Calculated properties

| Formula | Symmetry | Functional | Bulk modulus [GPa] |
|---|---|---|---|
| intermetallic Eu2Lu4Al5 | I4/mmm | r2SCAN | 48 |
| BiIn2Te2 (bismuth indium telluride) | R-3m | r2SCAN+rVV10 | 23 |
| SnBiBaCsTe5 | Cmc2_1 | r2SCAN+rVV10 | 22 |
| NiMgSiO4 | Imma | r2SCAN+U | 208 |